Simulation summary

chalcopyrite MgSiP₂
functional: r²SCAN+rVV10
bulk modulus: 80 GPa

Ba2 O6 S1 Se1 [Pm]
functional: DFT (PBEsol)
bulk modulus: 52 GPa